crystal	symmetry	case	theory	remark	result
WRuSi2	P-6m2, No. 187	-	r2SCAN	-	volume 14.4 Å³ per atom
Sr2ZrTiO6	C2/m, No. 12	-	HSE06	-	calculated band gap 4.17 eV
SnGe5Si2	R3m	-	PET-MAD-S 1.6 (machine-learned potential)	without LO-TO splitting	top optical phonon 466 cm⁻¹
HfZr2	P6/mmm	-1.5% biaxial strain in the (0001) plane	HSE03	-	lowest optical phonon at the zone centre (negative if imaginary) 113.6 cm⁻¹